- triclinic PtSi3As2 [P1], arsenic-site vacancy, crystallographic site 1a located at 0.94, 0.56, 0.59: HSE06 hybrid DFT (remark: further charges may be stable) acceptor ionization energy (−/0) 0.34 eV, trap depth E_c − E_t (−/0) 0.42 eV